DFT results

Sc2SeS (R-3m, No. 166)
functional: anisotropic Eliashberg theory in r²SCAN
superconducting temperature by anisotropic Eliashberg theory in r2SCAN, with any correction for spin-orbit coupling: 1.4 K